compound; symmetry; case; method; electron affinity χ [eV]
HfSnO4; Pnc2, #30; (010) face, 9.8 Å slab; PBE; 5.29
2H-SiC; -; (11-20) face, 4.6 Å layer with hydrogen surface passivation; PBE0@PBE; 1.11